Calculations on the etch step (*Ge)GeH2(OH) + HCl(g) → *GeH + GeH2Cl(OH)(g) (HCl breaking the last Ge-Ge back bond) on Ge(111), with one H on each top Ge atom (1.25 nm² cell) with HSE06-D3(BJ)//r2SCAN+rVV10 with a ωB97M-V cluster correction (remark: not checked against measurements) yield an initial-state adsorption energy Ead (negative for binding) of -0.37 eV, an energy of reaction for infinitely separated reactants and products of -0.14 eV, an energy change on forming the adsorbed products from the separated reactants of -0.44 eV and an E_des of the gaseous product of 0.30 eV.
Calculations on one Cl atom captured by the Ta monovacancy in Ta2C (space group P-3m1) (Cl uptake from HCl with H2 evolution, at a site bordered by 3 Ta and 3 C, counting the cost of creating the vacancy by moving one Ta to its elemental phase) with r2SCAN+rVV10 on rescaled r2SCAN geometries (remark: not checked against measurements) yield a solution energy E_sol excluding zero-point energy of 4.97 eV and an energy of solution corrected for zero-point vibrations using r2SCAN frequencies of 4.98 eV.